{"formula": "SrP₂N₄", "sg": "Imm2, #44", "xc": "r2SCAN meta-GGA", "ρ_calc [g/cm3]": 3.90, "cohesive energy of the solid [eV atom⁻¹]": 4.99}
{"formula": "WSF4", "sg": "I4mm", "xc": "r2SCAN+U+rVV10", "ρ_calc [g/cm3]": 4.54, "energy above the lowest-energy combination of other phases [meV atom⁻¹]": 98}
{"formula": "Cu₃PS₄", "sg": "Pmn2₁, #31", "xc": "r2SCAN+rVV10", "ρ_calc [g/cm3]": 4.29, "energy above the lowest-energy combination of other phases [meV atom⁻¹]": -83, "cohesive energy of the solid [eV atom⁻¹]": 3.91}
{"formula": "Bi2MnO3F3", "sg": "Pc", "xc": "r2SCAN+rVV10", "ρ_calc [g/cm3]": 8.01}
{"formula": "Hg₂Si₅O₁₂", "sg": "P4̄, #81", "xc": "GGA-PBE", "ρ_calc [g/cm3]": 1.96, "energy above the lowest-energy combination of other phases [meV atom⁻¹]": 45, "cohesive energy of the solid [eV atom⁻¹]": 5.41}
{"formula": "Sr2AuGaSi2", "sg": "Imm2", "xc": "GGA-PBE", "ρ_calc [g/cm3]": 5.56, "energy above the lowest-energy combination of other phases [meV atom⁻¹]": -31, "cohesive energy of the solid [eV atom⁻¹]": 3.59, "density of states at the Fermi energy [per eV per atom]": 0.50}
{"formula": "K₂TlBi", "sg": "Fm3̄m, #225", "xc": "r2SCAN meta-GGA", "ρ_calc [g/cm3]": 5.58, "cohesive energy of the solid [eV atom⁻¹]": 1.85}
{"formula": "Cs₂NiMnCl₆", "sg": "P3̄m1, #164", "xc": "r2SCAN+U+rVV10", "ρ_calc [g/cm3]": 3.66, "energy above the lowest-energy combination of other phases [meV atom⁻¹]": 3}